First-principles data

Mg2Cu6C (space group Fm-3m) by rev-vdW-DF2 (remark: doubtful) => electronic density of states near the Fermi level (within about 0.2 eV) 0.345 states/eV per atom
LaZr2Ir2 (space group I4/mmm), at 3 GPa by DFT-LDA => electronic density of states near the Fermi level (within about 0.2 eV) 0.734 states/eV per atom
Al$_{3}$Hf$_{2}$Ni (space group R$\bar{3}$m, no. 166) by M06-SX => electronic density of states near the Fermi level (within about 0.2 eV) 0.421 states/eV per atom
Ag$_{2}$LaSn$_{2}$Sr (space group P$\bar{3}$m1, no. 164), at the lattice parameters of SrLaAg$_{2}$Ge$_{2}$ by DFT (PBEsol) => electronic density of states near the Fermi level (within about 0.2 eV) 0.577 states/eV per atom, isotropically averaged Drude plasma energy 3.373 eV, bare in-plane plasma frequency ω$_{p}$,ab 3.360 eV, ħω_p,c 3.397 eV, ρ × λ (directional average) 19.93 10⁻¹⁶ Ω m², resistivity–mean free path product in the basal plane 20.99 10⁻¹⁶ Ω m²
NbMoSi2C4 (space group P3m1), at 4 GPa by DFT (PBEsol) => electronic density of states near the Fermi level (within about 0.2 eV) 0.457 states/eV per atom
Ag$_{3}$Cu$_{2}$La (space group P6/mmm, no. 191), at the lattice parameters of LaPt$_{2}$Ag$_{3}$ by BLYP => electronic density of states near the Fermi level (within about 0.2 eV) 0.576 states/eV per atom
In2B3Sb5 (space group R3m) by DFT-LDA (remark: doubtful) => electronic density of states near the Fermi level (within about 0.2 eV) 0.447 states/eV per atom
CoFeSnV (space group F$\bar{4}$3m, no. 216) by DFT (r2SCAN) (remark: doubtful) => electronic density of states near the Fermi level (within about 0.2 eV) 0.572 states/eV per atom, average v$_{F}$ 2.235 10⁵ m/s, spin polarization around the Fermi energy -10.58 %, largest local spin magnetic moment μ$_{spin}$ 1.843 Bohr magnetons
AlAuPd$_{2}$ (space group P4/mmm, no. 123) by SG4 => electronic density of states near the Fermi level (within about 0.2 eV) 0.302 states/eV per atom, average v$_{F}$ 8.000 10⁵ m/s, polycrystalline shear modulus in the Voigt-Reuss-Hill approximation 54.42 GPa, aggregate Young's modulus Y (VRH) 148.3 GPa, second-order elastic constant C$_{11}$ 235.4 GPa, second-order elastic constant C$_{12}$ 138.0 GPa
MoSe$_{3}$TeZr (space group P3m1, no. 156) by DFT-LDA => electronic density of states near the Fermi level (within about 0.2 eV) 0.352 states/eV per atom
Ag$_{8}$In (space group I4/mmm, no. 139) by DFT (PBEsol) => electronic density of states near the Fermi level (within about 0.2 eV) 0.271 states/eV per atom
HfTi2WN4 (space group Pmm2) by HSEsol => electronic density of states near the Fermi level (within about 0.2 eV) 0.279 states/eV per atom